Computed values

amorphous InGaZnO4 with a low mass density of 4.75 g cm⁻³, Ga atom (neighbours O at 1.81, 1.82 and 1.84 Å; nearest metal In at 3.03 Å; 2.0 Å from the defect) at an O vacancy (charge +1; the missing O was bonded to 2 In and 1 Ga; nearest metals In at 1.8 Å, Ga at 2.0 Å, Zn at 3.0 Å, In at 3.1 Å and Ga at 3.4 Å)
functional: LAK on r2SCAN geometries
remark: a learned potential made the glass; this form is never the stable one in HSE06
net s spin on the atom (in its PAW sphere): 0.039 electrons
net p spin on the atom (in its PAW sphere): 0.070 electrons
net d spin on the atom (in its PAW sphere): 0.014 electrons

SiHN(CH3)2* dissociation to SiN(CH3)2* + H* at the (110) surface of molybdenum
functional: RPBE//rev-vdW-DF2
remark: not checked against measurements
reaction energy (each species adsorbed separately): -0.38 eV

ion-pair process e⁻ + Ru(CO)3(N2) → [Ru(CO)3]⁻ + [N2]⁺ + e⁻ (gas phase)
functional: ωB97M-V//ωB97X-D3(BJ)
remark: not checked against measurements; unsure, as CCSD(T) disagrees
thermochemical threshold energy at 0 K: 15.17 eV

gaseous WO(NMe2), name: (dimethylamido)oxotungsten
functional: PBE0-D3(BJ)//ωB97X-D3(BJ)
remark: not checked against measurements; a ground state's spin is unsure
adiabatic ionization energy: 7.24 eV
adiabatic electron affinity: 0.98 eV
anion vertical detachment energy: 1.06 eV

Al-decorated Σ5 (210)[001] symmetric tilt GB in face-centred cubic Ir, substituting for Ir, 1.21 solute atoms per nm²
functional: PBEsol + Landauer transport
remark: the same calculation in r2SCAN missed its lab check on pure metals' clean boundaries; may not be converged
specific resistance added to the clean boundary's: 0.111 fΩ m²
specific resistance: 0.559 fΩ m²
mean electron reflection probability: 53.6 %
Landauer conductance per area: 0.9584 ×10¹⁵ S/m²

H_i in a-In-Ga-Zn-O (In:Ga:Zn = 1:2:1), charge +1, as a hydroxyl whose O is bonded to Zn at 2.03 Å, In at 2.14 Å, In at 2.44 Å, with the next O 2.09 Å from H
functional: r2SCAN meta-GGA
remark: a learned potential made the glass; this method's wavenumbers just missed their lab check
harmonic O-H stretch wavenumber: 3611 cm-1
O-H bond length: 0.973 Å
Bader charge of H: 0.59 e

In-substituted Al0.83Sc0.17N in the layered hexagonal phase, kept flat, with In at 12.5% cation-site occupancy, stress-free, one quasi-random Al34Sc8In6N48 cell
functional: DFT-LDA
remark: not checked against measurements
energy relative to the wurtzite phase: 155.8 meV per formula unit

interstitial carbon impurity in an asymmetric Σ75 coincidence boundary of fcc rhodium, (3 -4 0)/(2 -11 10), 52.2°, site ranked 128 of 141 from the most stable by a learned potential, 0.92 solute atoms per nm²
functional: r2SCAN meta-GGA
remark: not checked against measurements
segregation energy from its most stable site in bulk Rh (negative if bound): 0.73 eV